reaction RuCp2* + O* → Ru(cyclo[CCHCHCHCH])(Cp)* + OH* on Ru(10-11)
functional: RPBE//rev-vdW-DF2
activation barrier from the separately adsorbed reactants: 1.25 eV

elementary step cyclo[CH(O)CHCHCHCH]* + O* -> cyclo[CCH(O)CHCHCH]* + OH* on the Rh(211) surface
functional: rev-vdW-DF2
remark: this method missed its lab check
activation barrier from the separately adsorbed reactants: 1.42 eV

reaction NH* + O* → OH* + N* on Mo(111)
functional: optB88-vdW//rev-vdW-DF2
remark: the same calculation in rev-vdW-DF2 missed its lab check
activation barrier from the separately adsorbed reactants: 0.60 eV

reaction Ir(C2H4)2(Cp)* + O* → Ir(C2H4)2* + cyclo[CH(O)CHCHCHCH]* on Ir(111)
functional: optB88-vdW//rev-vdW-DF2
remark: the same calculation in rev-vdW-DF2 missed its lab check; only an estimate, as no saddle converged
activation barrier from the separately adsorbed reactants: 0.37 eV